Computed values

According to DD-PBE0 on HSE06 geometries, Pd on Si's site in 4H-SiC (P63mc) (4H polytype, charge -1, spin 3/2, on the hexagonal site of Si, about C3v symmetry, nucleus: Si with 4 C at 1.83 to 1.90 Å, 3.09 Å from the atom with the most spin, mean of 6 alike) has a Voronoi atomic spin population ρ of 0.025 electrons.